Computed values

Calculations on Y₃Sb₂P (Immm) with r²SCAN+rVV10 (remark: doubtful: it includes the strain energy of another functional's geometry) yield an energy of formation of -1.51 eV/atom.